DFT results

crystal  method  result
single Ir-for-Ta substitution 3.3 Å under the terminating Si plane of TaSi₂(101̄2)  rev-vdW-DF2  height of the iridium atom over the uppermost atoms of the pristine surface -3.49 angstrom; distance of Ir from the ideal lattice position 0.21 angstrom; distance from the iridium atom to its nearest silicon neighbor 2.49 angstrom; distance from the iridium atom to its nearest tantalum neighbor 3.10 angstrom; Ir Bader charge -1.23 e; greatest distance moved by a host atom 0.30 angstrom
single Ir-for-Ti substitution 1.3 Å under the terminating Al plane of Al₃Ti(110)  rev-vdW-DF2  height of the iridium atom over the uppermost atoms of the pristine surface -1.48 angstrom; distance of Ir from the ideal lattice position 0.23 angstrom; distance from the iridium atom to its nearest aluminum neighbor 2.52 angstrom; Ir Bader charge -3.04 e; greatest distance moved by a host atom 0.08 angstrom